Computed values

When H interstitial close to the Si(001)/SiO2 interface (depth 7.1 Å in Si (interface 1), bonded to 2 Si in charge state +1 and to 1 Si in charge state -1) is calculated with TASK (remark: one site in one model; its depth differs with its charge; the same calculation in HSE06 missed its lab check), the E(+1/-1) − EV, with EV of Si is 0.65 eV. When the reaction [C2H5S]* + Hf(NMe2)4 → NMe2* + [C2H5S]Hf(NMe2)3 (Hf(NMe2)4 = tetrakis(dimethylamido)hafnium) at a full inhibitor layer of ethanethiol (bound by EtSH → C2H5S* + ½ H2; 6.1 per nm²), less one molecule per cell, on clean tungsten (110) surface (1.48 nm² surface unit cell, gas-phase pressure of 10 Pa) is calculated with transition-state theory on optB88-vdW//r2SCAN+rVV10 (remark: not checked against measurements; from a constrained structure, not a true saddle; with estimated vibrations), the log10 of the first-order rate constant for reaction of the adsorbed species, in s⁻¹, at 250 °C is -7.5. We ran r2SCAN+rVV10//rev-vdW-DF2 on N2H4* + I* → NH2NH* + HI* on TiN(100) (N/Ti termination) (remark: the same calculation in rev-vdW-DF2 missed its lab check; a lower minimum lies just before the saddle; the top lies below the separated reactants or products) and found that its Ea relative to separately adsorbed reactants is 1.76 eV. When a freestanding [001]-oriented nanowire, 1.28 nm in diameter, of tetragonal molybdenum disilicide (I4/mmm) (75 atoms/cell, cell formula Mo25Si50, 300 K, I ∥ wire axis) is calculated with PBEsol on rescaled r2SCAN geometries (remark: not checked against measurements; functionals differ widely on its moments; its moments gain little, and may vanish with more k-points; the k-mesh may miscount a channel), the ballistic conductance for a Fermi level shift of -0.2 eV is 9.66 G₀, the ballistic conductance for a Fermi level shift of -0.1 eV is 6.69 G₀, the ballistic conductance for a Fermi level shift of +0.1 eV is 6.54 G₀ and the ballistic conductance for a Fermi level shift of +0.2 eV is 6.38 G₀. We ran ωB97M-V/SMD//B3LYP-D4 on the aqueous cleavage of the Si-Si bond of SiH3-SiH3 (a cluster model of silicon) by HF with H3O⁺ (3 further explicit waters, etchant at 1 mol/L, its parts already together, direct path with no adduct) (remark: this method missed its lab check) and found that its Gibbs free energy of activation ΔG‡ at 25 °C for the greatest climb from the reactants or any previously reached minimum is 134.5 kJ/mol and its log10 k (Eyring, per bond, k in s⁻¹, 25 °C, 1 M preassociated etchant) is -10.8. We ran transition-state theory on optB88-vdW//r2SCAN+rVV10 on the reaction [CH3O3S]* + MoO2Cl2 → Cl* + [CH3O3S]MoO2Cl at a full inhibitor layer of methanesulfonic acid (bound by MeSO3H + OH* → CH3SO3* + H2O; 3.6 per nm²), less one molecule per cell, on amorphous Al2O3 surface bearing 7.2 OH groups per nm² (1.11 nm² surface unit cell, gas-phase pressure of 10 Pa) (remark: not checked against measurements; one patch of a glass that a learned potential made; the slab has a lower form; with estimated vibrations) and found that its log10 of the net rate per site in s⁻¹ at 250 °C, ignoring competing reactions is -4.8, its log10 of the net rate per site in s⁻¹ at 400 °C, ignoring competing reactions is -3.8 and its log10 of the net rate per site in s⁻¹ at 550 °C, ignoring competing reactions is -3.2. We ran B3LYP-D4/C-PCM on the third transition state in the aqueous cleavage of the Sn-O bond of Sn(OH)3-OIn(OH)2(H2O) (a cluster model of an oxide of In, Ga, Zn or Sn, such as IGZO or ITO) by H3PO4 (3 further explicit waters, etchant at 1 mol/L, a path on which the metal first binds the new group; at this point: Sn-O breaks) and found that its Sn(central)–O(leaving) bond length is 3.168 Å and its magnitude of the imaginary vibrational frequency is 93 cm^-1. We ran LDA on tetragonal (P42/nmc) ZrO2 with Sc on 6.25% of the cation sites and compensating vacancies on 1.56% of the O sites (clamped to the polar phase's (001) plane at +1% biaxial strain, in its own lowest orientation, one quasi-random Zr30Sc2O63 cell) (remark: the same calculation in r2SCAN+rVV10 missed its lab check) and found that its energy above the polar Pca2_1 film is 18.2 meV per formula unit. When interstitial ruthenium in hexagonal ruthenium (P6_3/mmc) (two Ru atoms sharing one Ru site (split interstitial), lowest in energy of those found) is calculated with PBEsol (remark: not checked against measurements), the energy of formation is 8.56 eV. When phosphorus substituting for nitrogen paired with interstitial gallium in wurtzite gallium nitride (P6_3mc) (charge +1, atom: Ga with 2 N at 1.90 to 2.18 Å, 4 Ga at 2.24 to 2.62 Å and 1 P at 2.32 Å, part of the defect) is calculated with r2SCAN ΔSCF (remark: such values missed their lab check, which had only other elements), the Ga 2p core-level shift (CLS) referenced to the ideal bulk crystal is 0.43 eV, the initial-state component of the gallium 2p XPS chemical shift, referenced to the defect-free host is 1.07 eV and the final-state term of the Ga 2p CLS (referenced to the defect-free bulk) is -0.64 eV. When the gas-phase reaction B(NCO)3 → B(NCO)2 + NCO is calculated with ωB97M-V//PBE0-D3(BJ) (remark: not checked against measurements), the bond dissociation enthalpy (BDE) at 298 K is 553.6 kJ/mol, the ΔG (298 K, 1 bar) is 502 kJ/mol, the ΔG (500 K, 1 bar) is 464 kJ/mol and the ΔG (700 K, 1 bar) is 427 kJ/mol. We ran r2SCAN+rVV10 on rescaled r2SCAN geometries on one nitrogen atom captured by a single vacancy in cubic palladium (Fm-3m) (vacancies in thermal equilibrium, N2 partial pressure of 1 bar, neglecting compound formation) (remark: not checked against measurements; run without spin, though r2SCAN would give the crystal moments) and found that its log10 of the nitrogen solubility (atoms per host atom) at 100 °C is -33.2, its log10 of the nitrogen solubility (atoms per host atom) at 400 °C is -20.0 and its log10 of the nitrogen solubility (atoms per host atom) at 800 °C is -13.8. We ran PBEsol on CsCl-type RhAl(110) / 14.3 O atoms nm⁻² / CsCl-type RhAl(110) (layers listed bottom to top, close-packed directions aligned) (remark: the same calculation in r2SCAN missed its lab check; an idealized interface; the parted faces rebuild) and found that its W_sep,min is 1.66 J m-2. We ran r2SCAN+rVV10 on wurtzite AlN with Y on 16.7% of the cation sites ((0001) film at 0% biaxial strain, one quasi-random Al40Y8N48 cell, uniform polarization reversal through the layered hexagonal structure) and found that its ferroelectric polarization Ps along c, half of the total reversal 2P_s is 120.2 μC/cm2, its average relative displacement of anions and cations on polarization reversal is 1.149 Å and its path-averaged effective charge of an anion is -2.98 e. When the gas-phase dissociation IF6⁻ → IF5 + F⁻ is calculated with ωB97M-V//ωB97X-D3(BJ) (remark: not checked against measurements), the energy change on dissociation at 0 K is 2.88 eV. When an O atom (in C5MoO5; bonded to C, and to 3 Mo of the surface) of the adsorbed product of the step Mo(CO)6 → Mo(CO)5* + CO* on bare Mo(110) (coverage 0.89 per nm²) is calculated with PBEsol ΔSCF on r2SCAN+rVV10 geometries (remark: not checked against measurements; the product may have lower forms), the O 1s XPS chemical shift (work function of the adsorbate-free surface added) from O bound to C in gas-phase molybdenum hexacarbonyl is -3.09 eV. We ran one-shot HSE06 on r2SCAN+rVV10 orbitals and geometries on a slab model of the monoclinic HfO2 (110) surface (P21/c, free-standing, 8 cation layers) (with 1 adsorbed NH3 per face in a 38 Å² surface unit cell) (remark: not checked against measurements; sensitive to the arrangement of H; the k-mesh can miss a band edge) and found that its EA (bulk band edge, mean of both faces) is -0.16 eV. When F on O's site next to a vacancy of Si in Si2N2O (Cmc21) (charge -3, atom: Si with 1 F at 1.58 Å and 3 N at 1.72 to 1.73 Å, 1.6 Å from the defect) is calculated with HSE06 ΔSCF on r2SCAN geometries (remark: such values missed their lab check; the frozen core may make Si's shifts 10 to 20% too large), the Si 2p core-level shift (CLS) referenced to the ideal bulk crystal is -1.19 eV. When Ti(cyclo[CCHCHCHCH]) adsorbed on Si-terminated C49-TiSi2(021) (axes a < c < b) is calculated with RPBE//rev-vdW-DF2 (remark: the same calculation in rev-vdW-DF2 missed its lab check), the formation energy relative to Ti(s), CH4(g) and H2(g) is 5.12 eV. We ran r2SCAN on monoclinic gallium oxide (C2/m) (β-Ga2O3 structure type with b < c < a and β = 104°, under (010) biaxial tension, equal in-plane strains, zero out-of-plane normal stress) (remark: past the first instability in r2SCAN) and found that its in-plane normal stress in the [100] direction at the highest stress (tensile positive, compressive negative) is 15.1 GPa, its in-plane normal stress component orthogonal to [100] at the stress maximum (positive if tensile) is 30.8 GPa, its shortest interatomic distance d(Ga–O) at the highest stress for pairs that were neighbours before straining is 1.84 Å and its length of the longest original Ga–O bond at the stress maximum is 2.43 Å. We ran r2SCAN+rVV10 on the reaction OH(surface) + 1/2 F2(g) → F(surface) + 1/2 O2(g) + 1/2 H2(g) on α-cristobalite SiO2(101) with a single-silanol density of 4.9 nm⁻², after 3.7 nm⁻² of OH were swapped for F (A = 1.63 nm² per surface cell) (remark: not checked against measurements) and found that its average reaction energy from zero to this coverage is -0.67 eV. We ran LDA on aluminum-doped TiO2 anatase (4 Al in place of titanium and 2 vacant oxygen sites in 8 formula units) (most stable configuration found, fully relaxed cell, P1 symmetry, ideal anatase axes with a ≤ b) (remark: the same calculation in r2SCAN+rVV10 missed its lab check; the anatase cell is probably only metastable; the anatase cell is partly reconstructed) and found that its soft-mode frequency (E ∥ a) is 73 cm^-1, its b-axis soft-mode frequency is 73 cm^-1, its c-axis soft-mode frequency is 308 cm^-1, its proportion of the ionic dielectric response along a arising from the soft phonon is 0.12, its soft-mode fraction of the ionic dielectric constant along b is 0.13 and its Δε_soft/ε_ion along c is 0.16. When H interstitial in amorphous InGaZnO4 (cooling rate 3 K/ps) (168-atom supercell, sample 6) is calculated with DD-PBE0 + transition-state theory with r2SCAN prefactors (remark: a learned potential made the glass; the activation energy is too high, to judge by measurements), the Ea from an Arrhenius fit of the defect diffusivity over 100–400 °C, charge state +1 is 1.59 eV and the lg(D0 / cm² s⁻¹), charge state +1, Arrhenius fit over 100–400 °C is -0.6. When Si-O bond breaking on silicon (modeled by the cluster SiH(SiH3)2-OH) by an aqueous H3PO4 etchant (explicit solvation by 3 extra waters, 1 molar etchant, direct channel, not via an adduct) is calculated with LC-ωPBE-D3(BJ)/SMD//B3LYP-D4 (remark: this method missed its lab check), the Gibbs free energy of activation ΔG‡ at 25 °C for the greatest climb from the reactants or any previously reached minimum is 54.0 kJ/mol and the log10 of the Eyring rate constant per bond (s⁻¹) at 25 °C and 1 M etchant is 3.3.